When an intact Si-O bond near the interface of nitrided SiO2 on Si(001) (0.9 Å into the amorphous SiO2 from interface 1, total charge 0, reaction: among the atoms of Si-O + H2O, a step that breaks O-H and forms Si-O and O-H) is calculated with r2SCAN+rVV10 + transition-state theory with a kT/h prefactor (remark: one path at one site in one model; a more direct path may be much lower; a higher saddle may be missing; the reactants have a lower arrangement; not checked against measurements), the decadic logarithm of the forward rate constant in 1/s, corrected for zero-point energy, at 125 °C is -11.9 and the decadic logarithm of the forward rate constant in 1/s, corrected for zero-point energy, at 400 °C is -1.5.
We ran RPBE//rev-vdW-DF2 on the reaction Rh(CH2CHCHCH2)(Cp)* → Rh(Cp)* + CH2CHCHCH2* on Rh(111) precovered with 5.7 NH per nm² (1.57 nm² cell) (remark: the barrier may be too high, as the path starts above the reactants' lowest state; the saddle has no imaginary mode on a rigid slab; DFT didn't follow the whole path; the clean surface's value is doubtful) and found that its ETS(covered) − ETS(clean), both relative to the gas phase is 2.47 eV.
We ran HSE06 ΔSCF on r2SCAN geometries on a Ga atom (with a share of the trapped electrons; neighbours O at 1.89, 1.93 and 1.96 Å; nearest metal Ga at 2.63 Å; 1.49 Å from the defect) at an O vacancy (charge 0; the missing O was bonded to 3 Ga; nearest metals Ga at 1.5 Å, Ga at 1.5 Å, Ga at 2.4 Å, Ga at 3.0 Å and Ga at 3.0 Å) in amorphous In-Ga oxide (In:Ga = 1:2) (remark: not checked against measurements; a learned potential made the glass) and found that its Ga 2p core-level binding energy shift relative to the Ga average in the defect-free film is 0.16 eV.
When a Ga atom (bonded to 5 O; to 4 O without the defect; 3.79 Å from the defect) at an O vacancy holding one H (charge +1; as H on metal; the missing O was bonded to 1 Ga and 3 Zn; nearest metals Ga at 1.8 Å, Zn at 2.0 Å, Zn at 2.5 Å, Zn at 2.7 Å and Ga at 3.2 Å) in amorphous Ga-Zn oxide (Ga:Zn = 1:5) is calculated with r²SCAN (remark: such values missed their lab check; a learned potential made the glass; the sign means little, as η is near 1), the ⁷¹Ga NMR quadrupolar coupling parameter C_Q is 8.2 MHz and the electric field gradient asymmetry parameter is 0.93.
We ran one-shot HSE06 on r2SCAN+rVV10 orbitals and geometries on an unsupported (001) nanosheet of 6 cation layers taken from the Pbcn polymorph of GeO2 (isostructural with α-PbO2) (indexed on a 4.3 × 5.3 × 4.8 Å cell, 2×1 cell, with 5 H2O taken up on each face per 46 Å² cell) (remark: not checked against measurements) and found that its formation energy from bulk rutile (P42/mnm) and free H2O molecules at 0 K is -4.6 meV per cation and its ΔE_bulk of the parent crystal vs. rutile (P42/mnm) is 115 meV per cation.
We ran B2GP-PLYP-D3(BJ)//ωB97X-D3(BJ) on the gas-phase dissociative electron attachment e⁻ + Zr(SiMe3)(OMe)3 → Zr(OMe)3 + SiMe3⁻ (remark: not checked against measurements) and found that its thermochemical threshold Eth(0 K) is 1.83 eV.
When an O atom (bonded to 1 Ga and 3 Zn; 3.09 Å from the defect) at an O vacancy (charge 0; the missing O was bonded to 4 Zn; nearest metals Zn at 1.6 Å, Zn at 1.9 Å, Zn at 1.9 Å, Zn at 3.0 Å and In at 3.6 Å) in a-In–Ga–Zn–O with cation ratio In:Ga:Zn = 1:1:4 is calculated with LAK on r2SCAN geometries (remark: such values missed their lab check; a learned potential made the glass), the ¹⁷O QCC (C_Q) is 1.11 MHz.
When F on O's site next to Y on Zr's site in ZrSiO4 in I41/amd (charge +1, spin 1/2, about C1 symmetry, nucleus: Y with 7 O at 2.15 to 2.62 Å and 1 F at 2.34 Å, part of the defect, 2.62 Å from the atom with the most spin) is calculated with HSE06 (remark: the isotropic part lacks core polarization), the isotropic hyperfine constant a of yttrium-89 is 3.93 MHz and the anisotropic ⁸⁹Y hyperfine parameter b (A∥ = a + 2b) is -1.09 MHz.
When indium-site iron (Fe_In) in ZnInGaO4 (zinc indium gallium oxide) in R3m (ordered model, charge +1, 4 unpaired electrons, no free-carrier scattering, 1e20 defects/cm³, averaged over directions) is calculated with r2SCAN + T-matrix and Boltzmann transport (remark: this method missed its lab check on dopants that give free carriers; the defect's scattering is probably a little low; leaves out scattering by the defect's spin or reorientation; the change in the bonds probably reaches beyond the atoms calculated; the real, disordered material conducts heat much less well), the lattice thermal conductivity at 300 K with defect scattering from force-constant changes only is 20.2 W m⁻¹ K⁻¹.
We ran r²SCAN on antipolar orthorhombic (Pbca) ZrO2 with uncompensated vacancies on 1.56% of the O sites (clamped to the polar phase's (001) plane at 0% biaxial strain, in its own lowest orientation, Zr32O63 cell) (remark: not checked against measurements) and found that its film energy relative to the polar orthorhombic phase (Pca2_1) film is -10.8 meV per formula unit.
We ran HSE06-D3(BJ)//r2SCAN+rVV10 on the reaction Al* + 3 HCl(g) + 2 CH3CN(g) → Al vacancy holding 3 H + AlCl3(CH3CN)2(g) at a top Al atom (originally bonded to 3 O) on bare (0001) face of alpha-phase Al2O3 (1.37 nm² cell) (remark: not checked against measurements) and found that its energy change of the overall reaction per etched atom is -2.89 eV.
We ran LDA on a parallel bilayer of GaSe-type AlSe on SnS2 in AbC AbbA stacking (sites lettered from the bottom, anions in capitals, strained to a common lattice) (remark: not checked against measurements) and found that its calculated band gap Eg is 0.68 eV.
We ran PBEsol on the 8-formula-unit BaZrO3 perovskite supercell with 1 In substituted for Zr and 1 F for O (lowest arrangement found, stress-free, space group Pm, pseudocubic axes a ≤ b ≤ c) (remark: not checked against measurements; its symmetry isn't settled) and found that its lattice constant a is 4.166 Å, its b is 4.192 Å, its lattice parameter c is 4.193 Å, its V/Z is 73.22 Å³ and its mean octahedron–anion–octahedron bond angle is 170.6 °.
We ran optB88-vdW//rev-vdW-DF2 on the dissociation of adsorbed CCCH2CHC(O)O into adsorbed CCCH2CC(O)O and H on Ir(100) (remark: the same calculation in rev-vdW-DF2 missed its lab check) and found that its activation energy from the adsorbed reactant is 0.59 eV.
We ran PBEsol on r2SCAN+rVV10 geometries on a shorted metal-ferroelectric-metal structure of Pca2_1 HfO2(001) with Ti-terminated TiN(111) as top and bottom electrodes (8 cation planes thick, rock-salt TiN strained to fit the film, abrupt single-domain model, polarization counted from cubic fluorite, with 1/2 O removed for each outermost cation at its top interface, at the bottom electrode) (remark: the same calculation in r2SCAN+rVV10 missed its lab check; electrons in the film probably pin an interface's barrier; includes any change in the interface's bonding) and found that its change in electron barrier height on polarisation reversal (pointing away from the electrode minus towards it) is -0.25 eV.
We ran PBE0-D3(BJ)/SMD//B3LYP-D4 on the reaction of Si(SiH3)3-SiH3 with H2O2/HF in water (Si-Si bond oxidation, silicon cluster model) (3 further explicit waters, etchant at 1 mol/L, its parts already together, an alternative to the lowest path found, one-step oxidation) (remark: this method missed its lab check) and found that its maximum Gibbs energy rise from the reactants or any minimum to a later transition state at 25 °C is 107.3 kJ mol⁻¹.
We ran CCSD(T)//ωB97X-D3(BJ) on the gas-phase ligand exchange ReF6 + Al(CH3)2Cl → ReClF5 + Al(CH3)2F (remark: not checked against measurements; strong spin-orbit coupling is left out) and found that its enthalpy change from reactants to products at 298 K is -23.2 kJ mol⁻¹.
When the reaction W-O + HBr → W-Br + H-O of one molecule with one W-O bond in vitreous WO3 (at one 1.76 Å bond picked for a low product, with the attacked W bonded to 5 O, and the leaving O to 2 W at an angle of 126° to the bond) is calculated with PBE0-D3(BJ) on r2SCAN+rVV10 geometries (remark: a learned potential made the glass; its cells are open ones, with large voids; the molecule splits at another bond first), the calculated Eg(Γ) of the product cell is 3.51 eV.
We ran r2SCAN+rVV10 on the band of the C-H stretch of CH2 bonded to two Mo and O (the higher in wavenumber of 2 such; one mode per cell) at the reacting site after the step OMe* → H2C=O* + H* (earlier: OMe is adsorbed alone) on uncovered (110) face of molybdenum (1.1 nm² cell) (remark: such values missed their lab check in r2SCAN+rVV10; the product may have lower forms) and found that its harmonic wavenumber is 3018 cm-1, its anharmonic wavenumber estimated from a Morse potential is 2882 cm-1 and its harmonic vibrational frequency upon H-to-D isotopic substitution is 2218 cm-1.
When the gas-phase ligand exchange Ti(CH3)CpCl2 + Al(CH3)3 → Ti(CH3)2CpCl + Al(CH3)2Cl is calculated with ωB97X-D3(BJ), the ΔS_rxn at 298 K and 1 bar is 10.0 J/(mol K) and the ΔZPE_rxn is -1.3 kJ mol⁻¹.
When nitrogen-site selenium (Se_N) in zinc-blende BN is calculated with r²SCAN, the net atomic charge of Se from Bader analysis, defect charge state +1 is -1.26 e.
When N in-diffusion at Si/Ti-terminated TiSi(210) (axes b < c < a, the most weakly bound atom of an adsorbed layer of 10.3 N atoms/nm² (10 per cell), with the others left on the surface, from its most stable site up to 2.15 Å deep to that 2.15 to 4.3 Å deep) is calculated with BEEF-vdW + harmonic transition-state theory on rescaled rev-vdW-DF2 geometries and vibrations (remark: not checked against measurements; the layer reconstructs the surface, and other reconstructions may be lower), the log10 of the rate coefficient in 1/s at 200 °C is -7.7, the log10 of the rate coefficient in 1/s at 300 °C is -4.1 and the log10 of the rate coefficient in 1/s at 400 °C is -1.5.
When the exchange reaction SiH(CH2CH3)(CH3)2(g) + Zn(C2H5)2(g) → SiH(CH2CH3)2(CH3)(g) + Zn(C2H5)(CH3)(g) is calculated with PW6B95-D3(BJ)//ωB97X-D3(BJ) (remark: not checked against measurements), the activation enthalpy at 298 K relative to the separated reactants on the singlet surface is 174.4 kJ mol⁻¹.
We ran transition-state theory with Eckart tunneling on r2SCAN-D4//ωB97X-D3(BJ) on the gas-phase ligand exchange SiH2I2 + Al(N(CH3)2)3 → SiH2IN(CH3)2 + Al(N(CH3)2)2I (remark: not checked against measurements; overstated, as the saddle lies below the reactants) and found that its log₁₀ of the second-order rate constant (cm³ molecule⁻¹ s⁻¹) in the infinite-pressure limit at 100 °C is -16.2, its log₁₀ of the second-order rate constant (cm³ molecule⁻¹ s⁻¹) in the infinite-pressure limit at 200 °C is -16.1, its log₁₀ of the second-order rate constant (cm³ molecule⁻¹ s⁻¹) in the infinite-pressure limit at 300 °C is -16.0 and its log₁₀ of the second-order rate constant (cm³ molecule⁻¹ s⁻¹) in the infinite-pressure limit at 400 °C is -16.0.